Computed values

Task: estimate the r2SCAN+rVV10 with HSE06 band edges result for the rhombohedral Ba3Nb2O8(0001)/orthorhombic InGaN2(100) [wurtzite (11-20)] heterointerface.
Answer: VBO (film relative to the substrate) -2.44 eV and CBO (film relative to the substrate) 2.15 eV

Q: What does r2SCAN+rVV10 give for Fm-3m Na2S(110) on P21/c ZrO2(11-1)?
A: The W_sep is 0.64 J/m², the minimum interfacial distance is 2.30 Å and the dipole potential step across the interface is -1.04 eV.